Within HSE, the complex formed by a single vacancy and a substitutional carbon atom in elemental silicon-I (charge -1, spin 1/2, about Cs symmetry, nucleus: Si with 3 Si at 2.33 to 2.34 Å, with the most spin) is found to have a net spin on the atom (in its Voronoi cell) of 0.546 electrons, a net s spin on the atom (in its PAW sphere) of 0.036 electrons, a net p spin on the atom (in its PAW sphere) of 0.180 electrons and a net d spin on the atom (in its PAW sphere) of -0.002 electrons.
Substitutional chromium on the hafnium site in monoclinic hafnium(IV) oxide (charge +1, spin 1/2, about C1 symmetry, nucleus: Cr with 6 O at 1.64 to 2.22 Å, part of the defect and with the most spin) was studied in HSE, where its net spin on the atom (in its Voronoi cell) equals 1.212 electrons, its net s spin on the atom (in its PAW sphere) equals 0.009 electrons, its net p spin on the atom (in its PAW sphere) equals 0.014 electrons and its net d spin on the atom (in its PAW sphere) equals 1.197 electrons.
A native carbon interstitial in 4H-carborundum (4H polytype, charge 0, spin 1, about Cs symmetry, nucleus: Si with 4 C at 1.78 to 1.88 Å, 1.78 Å from the atom with the most spin, mean of 2 alike) was studied in HSE, where its net spin on the atom (in its Voronoi cell) equals 0.049 electrons, its net s spin on the atom (in its PAW sphere) equals 0.009 electrons, its net p spin on the atom (in its PAW sphere) equals 0.015 electrons and its net d spin on the atom (in its PAW sphere) equals 0.017 electrons.